Q: What does HSE give for NaAg(NO2)2 [Fdd2]?
A: The computed minimum direct band gap is 3.94 eV.

Q: What does r2SCAN+rVV10 give for CsKSnI (cesium potassium tin iodide) [I-42m]?
A: The computed minimum direct band gap is 1.31 eV.

Task: estimate the r²SCAN result for IrF5 [C2221].
Answer: computed minimum direct band gap 0.52 eV

Task: estimate the GGA-PBE result for YHfNbO6 (yttrium hafnium niobium oxide) [Pc].
Answer: computed minimum direct band gap 3.47 eV